First-principles data

formula  symmetry  functional  result
TiCo$_{4}$Pt  F$\bar{4}$3m, No. 216  DFT-r2SCAN  magnetic moment 1.07 μ_B/atom
Ca2NiIO6  P21/c  r2SCAN+U  magnitude of e²qQ/h at the Ni site 2.43 MHz; frequency of the uppermost Ni NQR line 1.27 MHz; main component V$_{zz}$ of the EFG tensor at I 0.83 ×10²¹ V/m²; EFG asymmetry (I) 0.58; magnitude of e²qQ/h at the I site 13.9 MHz; frequency of the uppermost I NQR line 3.93 MHz
RuC$_{4}$O$_{4}$I$_{2}$  C2/c, No. 15  DFT-HSE06  computed smallest valence-to-conduction band separation at the same k-point 3.38 eV; computed E$_{g}$ (with SOC) 3.17 eV; computed smallest direct gap including spin–orbit coupling (SOC) 3.19 eV
Fe$_{2}$Ge  I4/mmm, No. 139  DFT-r2SCAN  3d-projected electron count per Fe site in the occupied bands 6.8; barycentre of the filled part of the Fe 3d band referenced to the Fermi energy -3.00 eV; 4s-projected electron count per Ge site in the occupied bands 1.5; barycentre of the filled part of the Ge 4s band referenced to the Fermi energy -9.73 eV; 4p-projected electron count per Ge site in the occupied bands 3.2; barycentre of the filled part of the Ge 4p band referenced to the Fermi energy -4.62 eV
Sc$_{13}$Ag$_{2}$  P$\bar{1}$, No. 2  DFT-r2SCAN  electron population outside the atomic regions per formula unit 0.99
ThZnGe$_{2}$  I4/mmm, No. 139  DFT-r2SCAN  unscreened Drude plasma frequency ħω_p 2.76 eV; smallest principal Drude plasma energy ħω_p 1.49 eV; lowest plasmon energy 15.06 eV; absorptance averaged over the solar spectrum in the opaque limit 45 %; luminous transmittance of a 10 nm thick film 18 %; width of the hyperbolic frequency range 0.00 eV
ZrIrSi  P$\bar{6}$2m, No. 189  DFT-r2SCAN  mean interband ε″ (800–2500 nm) 25
Ti$_{4}$NiIr  P4/mmm, No. 123  DFT-r2SCAN  V/N 14.9 Å3/atom